Calculated properties

crystal & symmetry & system & theory & remark & result \\
\hline
Au$_3$In$_2$ & R$\bar{3}$m & - & rSCAN & doubtful: it includes the strain energy of another functional's geometry & formation enthalpy -0.14 eV per atom \\
ordered In$_{0.5}$Ga$_{0.5}$N & P3m1 & - & PBEsol & - & Voigt–Reuss–Hill shear modulus 70.27 GPa; E$_{Hill}$ 183.0 GPa; C$_{11}$ 249.2 GPa; C$_{12}$ 105.9 GPa; C$_{13}$ 93.28 GPa \\
TaPd$_2$Au & I4/mmm & - & LDA & doubtful: it includes the strain energy of another functional's geometry & formation enthalpy -0.39 eV per atom \\
carbonyl sulphide & R3m & 1.5 GPa & optB88-vdW & - & hole effective mass (harmonic mean over directions) 2.941 m₀ \\